Computed values

compound	symmetry	system	observed	functional	remark	result
K2HgCl4	C2/m	(001) surface, 13.8 Å film	-	HSE06	-	calculated minimum vertical band gap 4.250 eV
Cs2AgGaCl6	Fm-3m	(110) surface, 7.2 Å film	-	LDA	-	calculated minimum vertical band gap 2.193 eV
monoclinic SnHfS4	C2/c	free-standing 2D crystal, number of layers: 1	-	HSE06+D3	-	calculated minimum vertical band gap 2.169 eV; directional harmonic mean hole mass ⟨1/mh*⟩⁻¹ 0.483 mₑ
monoclinic Rb5Cl4I	C2/m	(100) slab, 13.7 Å thick	-	HSE12	-	calculated minimum vertical band gap 4.357 eV
half-Heusler RhTiSb	F-43m	(110) slab, 6.4 Å thick	-	HSE06	-	calculated minimum vertical band gap 0.454 eV
CdTe	Pnma	(100) surface, 14.1 Å film	bulk CdTe (sphalerite, F-43m): band gap = 1.5 eV (at Γ)	sX-LDA	-	calculated minimum vertical band gap 1.185 eV
monoclinic HgCd3S3Se	Cm	(010) slab, 6.3 Å thick	-	HSEsol	-	calculated minimum vertical band gap 2.544 eV
tetragonal AlInSc2N4	P4/mmm	(110) slab, 11.1 Å thick	-	HSE06	-	calculated minimum vertical band gap 1.509 eV
monoclinic HgAg2SiS3Se	Cm	-	-	r2SCAN	-	calculated minimum vertical band gap 0.853 eV
monoclinic BiSb5SeTe8	Cm	free-standing 2D crystal, number of layers: 1	-	LDA	-	calculated minimum vertical band gap 0.822 eV
rhombohedral LiSbO3	R-3c	(11-20) slab, 5.2 Å thick	-	MGGAC	-	calculated minimum vertical band gap 2.448 eV
tetragonal MgCaP	I4/mmm	(100) slab, 8.2 Å thick	-	HSE06	-	calculated minimum vertical band gap 0.767 eV
monoclinic CdPb2SeTe2	C2/m	-	-	TPSS	-	calculated minimum vertical band gap 0.826 eV
trigonal Hf3S4Se2	P31m	free-standing 2D crystal, number of layers: 2	-	vdW-DF3-opt2	-	calculated minimum vertical band gap 1.526 eV
monoclinic SbSe2	C2/m	free-standing 2D crystal, number of layers: 4	-	r2SCAN+D3(BJ)	-	calculated minimum vertical band gap 1.208 eV
monoclinic In5P3Sb2	C2	-	-	HISS+SOC	-	calculated minimum vertical band gap 0.969 eV; directional harmonic mean hole mass ⟨1/mh*⟩⁻¹ 0.134 mₑ
rhombohedral Zn2HgMgS4	R3m	(11-20) slab, 9.8 Å thick	-	HSE06	-	calculated minimum vertical band gap 2.712 eV
monoclinic PbMgSe2	C2/m	-	-	r2SCAN	-	calculated minimum vertical band gap 1.552 eV
pyrite-type MgTe2	Pa-3	-	-	HSE06@PBE	-	calculated minimum vertical band gap 1.827 eV
orthorhombic AlCsCl4	Pnma	(100) slab, 5.8 Å thick	-	HISS	-	calculated minimum vertical band gap 7.548 eV
tetragonal NbFr2SeBr5	I4mm	-	-	HSE06	-	calculated minimum vertical band gap 2.494 eV
HgPb2Br4	C2/m	(001) surface, 7.2 Å film	-	r2SCAN+rVV10	-	calculated minimum vertical band gap 1.749 eV
In2Al3P3Sb2	R3m	(11-20) surface, 4.2 Å film	-	r2SCAN	-	calculated minimum vertical band gap 2.061 eV
Na2AgCl3	Immm	-	-	HSE06	-	calculated minimum vertical band gap 4.527 eV
monoclinic Ge2STe	P21/m	(100) slab, 17.3 Å thick	-	HSE06	doubtful: the cells may differ in a second way, such as a distortion that only some of them made, so their differences needn't come from the stated change	calculated minimum vertical band gap 1.311 eV
hexagonal WTe2	P-6m2	free-standing 2D crystal, number of layers: 2	-	vdW-DF-cx	-	calculated minimum vertical band gap 1.113 eV
RbLiZnO2	C2/m	(100) surface, 14.3 Å film	-	HSE06	-	calculated minimum vertical band gap 2.789 eV
BaCaSi	Pnma	(010) surface, 7.5 Å film	-	HSE06	-	calculated minimum vertical band gap 0.474 eV
trigonal Ta2SrO6	P-31m	-	Ta2SrO6 (orthorhombic, Pnma): band gap = 4.4 eV	HISS	-	calculated minimum vertical band gap 6.925 eV
monoclinic In2Sc3Te6	C2/m	(110) slab, 11.9 Å thick	-	r2SCAN	-	calculated minimum vertical band gap 0.254 eV
LiSn3BiTe5	-	(11-20) film, about 9 Å thick (on the ordered crystal's own axes), with Ge for the outermost Sn	-	HSE03	-	calculated minimum vertical band gap 0.793 eV
orthorhombic Cd2SeTe	Pmn21	(010) slab, 8.9 Å thick	-	PBEsol	-	calculated minimum vertical band gap 1.310 eV